We ran DD-r2SCAN on Ti at the Hf position neighboring Ga at the Hf position in ordered Hf0.5Zr0.5O2 in Pc (ordered alloy, lowest-energy configuration for each charge state) (remark: the pair may not be bound; the supercell may bias an open shell's anisotropy; not checked against measurements) and found that its ∂E^f/∂ε_biax, (001) plane, tensile ε > 0, q = -3, E_F = VBM is -74 meV/% and its strain derivative of the defect formation energy under uniaxial tension along [100], charge state -3, Fermi level at the VBM is 23 meV/%.

We ran LAK on r2SCAN geometries on an In atom (bonded to 6 O at 2.10 to 2.47 Å) in amorphous In-Ga-Zn oxide (In:Ga:Zn = 2:3:1) (defect-free, quenched sample 3) (remark: such values missed their lab check, which had only other elements; a learned potential made the glass; the sign means little, as η is near 1) and found that its ¹¹⁵In C_Q is -286 MHz.

When the reaction Sn* + 4 F* + 3 Htfac(g) → Sn vacancy + SnF(tfac)3(g) + 3 HF(g) (tfac = trifluoroacetylacetonate) at a top Sn atom (originally bonded to 6 F) on SnF4 (001) (1.65 nm² supercell) is calculated with rev-vdW-DF2//r2SCAN+rVV10 (remark: r2SCAN+rVV10 missed its lab check on which materials etch), the overall ΔE per removed atom is 3.17 eV.

We ran HSE06 on interstitial H neighboring Al at the Si position in zircon-type hafnium orthosilicate (charge +1, spin 1/2, about C1 symmetry, nucleus: O with 1 Si at 1.63 Å and 2 Hf at 2.12 to 2.33 Å, 2.67 Å from the atom with the most spin) and found that its PAW-sphere p spin population of the atom is 0.052 electrons.